Calculated properties

Formula, System, Method, Remark, Result
bare monoclinic ZrO2(-111), "ordered monolayer of the carboxylic acid C12H22O2 (R-COOH → RCOO* + H*, R = undec-10-enyl, H* on a surface anion), 4.51 molecules per nm², 2 per cell", r2SCAN+rVV10 on rev-vdW-DF2 geometries, not checked against measurements, "ΔE_rxn per molecule (vs uncoated surface + gas, negative if favourable) -2.91 eV"
Cu(111) (clean surface), "ordered monolayer of the phosphonic acid C12H27O3P (R-PO(OH)2 → RPO3* + H2, R = dodecyl), 5.21 molecules per nm², 2 per cell", BEEF-vdW on rev-vdW-DF2 geometries, "not checked against measurements; the molecules pull a cation off the surface, and may etch it", "ΔE_rxn per molecule (vs uncoated surface + gas, negative if favourable) -0.61 eV"
Rh(111) (clean surface), "ordered monolayer of the phosphonic acid C11H23O3P (R-PO(OH)2 → RPO3H* + ½ H2, R = undec-10-enyl), 4.02 molecules per nm², 1 per cell", rev-vdW-DF2, not checked against measurements, "ΔE_rxn per molecule (vs uncoated surface + gas, negative if favourable) -2.31 eV; areal reaction energy ΔE/A (uncoated surface and gas as reference, ΔE < 0 favorable) -9.3 eV/nm²; Φ_bare 5.46 eV"
"bare tetragonal SrTiO3(001), TiO2-ended", "ordered monolayer of the alcohol C10H5F17O (R-OH → RO* + H*, R = 1H,1H,2H,2H-perfluorodecyl, H* on a surface anion), 1.65 molecules per nm², 1 per cell", BEEF-vdW on rev-vdW-DF2 geometries, not checked against measurements, "ΔE_rxn per molecule (vs uncoated surface + gas, negative if favourable) -2.27 eV"
bare Ni(111), "ordered monolayer of the alkyne C20H38 (R-C≡CH → RCC* + ½ H2, R = octadecyl), 3.85 molecules per nm², 1 per cell", BEEF-vdW on rev-vdW-DF2 geometries, not checked against measurements, "ΔE_rxn per molecule (vs uncoated surface + gas, negative if favourable) -2.52 eV; Φ_bare 5.28 eV"